With PBEsol ΔSCF on r2SCAN+rVV10 geometries, we obtain for a surface Ni atom (bonded to 4 Si, and to Cl of the adsorbate; 0.2 Å above the adsorbate-free surface's top heavy atom) beside intact adsorbed InCl3 on pristine NiSi(010) in the Pnma setting with b as the smallest lattice parameter (adsorption density 0.89 nm⁻²) (remark: its lab check passed, but had no case like this; the thin slab distorts; the surface is metastable, as it has a lower form; partly dissociated, with a bond stretched by over 18%; its calibration, in a metal, may not carry over; at best metastable, as a reacted form is lower) a BE(Ni 2p3/2) relative to the Fermi edge with single-line experimental calibration of 852.88 eV.